DFT results

Compound	Symmetry	Case	Functional	Remark	Result
LiGeSiN3	Cm, no. 8	-	LDA	-	orientationally averaged effective hole mass (harmonic average) 1.915 m_e
Co3GaSnS2	R-3m, no. 166	Pb_Ga, 1/4 substitution	PBE	doubtful: it includes the strain energy of another functional's geometry	energy of substitution 0.82 eV
Sb2Te2S	-	two-dimensional crystal	LDA	-	CBM depth below vacuum 4.52 eV
InAl2P2As	Imm2	-	PBEsol	doubtful	ε_∞ (isotropic average) 9.711
CuZr2Sb3	P-4m2	neutral Sb vacancy (8-fold site), 24-atom cell	PBEsol	-	density of states N(E) averaged over approximately E_F ± 0.4 eV 0.645 states/eV per atom
cubic K2SiF6	Fm-3m	(110) surface, 11.4 Å film	PBE	-	CBM depth below vacuum 1.37 eV
Zr2S3Se	P3m1, no. 156	neutral V_S (site 1 of 3), 24-atom supercell, referenced to the pure elements	r2SCAN	doubtful: it includes the strain energy of another functional's geometry	formation energy E_f 1.91 eV
Sb (antimony)	-	(0001)-oriented slab, t ≈ 15 Å, outermost Sb atoms replaced with Bi	PBE	-	workfunction 3.37 eV